DFT results

## In4SeS5 in Pmmn, n-type carriers
HSE06+SOC results
peak τ-scaled power factor σS²/τ at 300 K: 1.5 ×10¹⁰ W/(m K² s)
peak τ-scaled power factor σS²/τ at 600 K: 4.2 ×10¹⁰ W/(m K² s)
peak τ-scaled power factor σS²/τ at 900 K: 7.4 ×10¹⁰ W/(m K² s)

## Mg4ZrN4 in P-1
DFT (r2SCAN) results
mean onsite force constant of the magnesium atoms: 152 N/m
mean onsite force constant of the zirconium atoms: 437 N/m
mean onsite force constant of the nitrogen atoms: 214 N/m